r2SCAN+rVV10 on rev-vdW-DF2 geometries predicts that an ordered monolayer of the amine C6H7N (R-NH2 → RNH2*, R = phenyl) on bare Ni(111) (3.21 molecules per nm², 1 per cell) (remark: not checked against measurements) has a reaction energy per molecule relative to the uncoated surface and gas-phase molecules (negative = favorable) of -1.29 eV and a work function of the surface without the monolayer of 5.01 eV.
optB88-vdW on rev-vdW-DF2 geometries gives an ordered monolayer of the amine C8H19N (R-NH2 → RNH2*, R = octyl) on bare monoclinic ZrO2(001) (2.48 molecules per nm², 2 per cell) (remark: not checked against measurements; the surface may rebuild to a lower form; includes a rearrangement of the surface) a reaction energy per molecule relative to the uncoated surface and gas-phase molecules (negative = favorable) of -2.41 eV.